First-principles data

## B1 MgO (100)/face-centered cubic Pt (100) interface
r2SCAN+rVV10 results
remark: this method missed its lab check
out-of-plane static dielectric constant of the film: 9.81